Crystal	Case	Theory	Remark	Result
EtCOOH adsorbed on bare Si(100), with buckled dimers (p(2×2))	not dissociated, surface concentration 0.85E14 cm-2	HSE06-D3//r2SCAN+rVV10	the same calculation in r2SCAN+rVV10 missed its lab check	adsorption energy (negative if bound) -1.59 eV
hydroxylated monoclinic HfO₂(1̄11) (2.3 terminal OH and 2.3 bridging OH per nm²) with adsorbed Mo(CO)₆	not dissociated, surface concentration 0.76E14 cm-2	ωB97M-V//r2SCAN+rVV10	not checked against measurements; a bond of the surface opens	adsorption energy (negative if bound) -0.97 eV
atomic F adsorbed on Si-terminated tetragonal MoSi2(112) precovered with 14.5 F per nm²	in-plane cell area 1.24 nm²	r2SCAN+rVV10//rev-vdW-DF2	the same calculation in rev-vdW-DF2 missed its lab check on clean surfaces; the surface itself rearranges; the layer has a lower arrangement that the search missed; may include a further rebuilding of the surface	adsorption energy (negative if bound) -5.05 eV; change in adsorption energy from the clean surface (positive if weaker) 0.50 eV
SiCl₄ on Ge(100)-(2×1) bearing an OH–H pair on every dimer in the same-side (non-alternating) arrangement along the row	not dissociated, surface concentration 0.78E14 cm-2	HSE06-D3//r2SCAN+rVV10	not checked against measurements; at best metastable, as a reacted form is lower in r2SCAN+rVV10	adsorption energy (negative if bound) -0.60 eV
HfCp2Cl2 adsorbed on dried amorphous SiO2, with strained, exposed Si and 1.4 free OH per nm²	not dissociated, surface concentration 0.69E14 cm-2	rev-vdW-DF2//r2SCAN+rVV10	the same calculation in r2SCAN+rVV10 missed its lab check; one small patch, and a learned potential made the glass; the surface is metastable, as it has a lower form	adsorption energy (negative if bound) -0.97 eV
SnCl4 adsorbed on β-Si3N4(0001) with 6.0 NH2 and 6.0 NH per nm²	coverage 0.67 per nm², intact	r2SCAN+rVV10	not checked against measurements	adsorption energy (negative if bound) -1.17 eV
O₂ adsorption on hydroxylated hexagonal La₂O₃(0001), OH coverage 10.0 nm⁻²	not dissociated, surface concentration 0.83E14 cm-2	HSE06-D3//r2SCAN+rVV10	not checked against measurements; one of several forms of this termination; the surface is metastable, as it has a lower form	adsorption energy (negative if bound) -0.13 eV
cyclo[CH(CH2CH3)CH2CH2CH2CH2] adsorbed on Ru(10-11)	-	RPBE//rev-vdW-DF2	the same calculation in rev-vdW-DF2 missed its lab check	adsorption energy (negative if bound) 0.31 eV; formation energy (against CH4(g) and H2(g)) 5.97 eV
adsorbed SiHCl₃ on bare Rh(111)	not dissociated, surface concentration 1.01E14 cm-2	r2SCAN+rVV10	this method missed its lab check; at best metastable, as a reacted form is lower in r2SCAN+rVV10	adsorption energy (negative if bound) -0.76 eV
SiF₂ on Mo(110) with 10.7 preadsorbed O atoms per nm²	in-plane cell area 1.12 nm²	optB88-vdW//rev-vdW-DF2	the same calculation in rev-vdW-DF2 missed its lab check on clean surfaces; the layer rearranges into a higher form than its reference, and a lower one may exist; the layer has a lower arrangement that the search missed	adsorption energy (negative if bound) -1.64 eV; change in adsorption energy from the clean surface (positive if weaker) 0.71 eV
SiH₄ on hydroxylated α-Al₂O₃ (0001) with 5.1 on-top OH and 5.1 bridging OH groups per nm²	not dissociated, surface concentration 0.73E14 cm-2	HSE06-D3//r2SCAN+rVV10	not checked against measurements	adsorption energy (negative if bound) -0.33 eV
atomic O adsorbed on θ-TaN(0001), with a full layer of NH in the places of the next N	coverage 1.12 per nm²	RPBE	not checked against measurements; an idealized termination; a bond of the surface opens	adsorption energy (negative if bound) -5.21 eV; adsorption energy (against half a free O2 molecule) -2.31 eV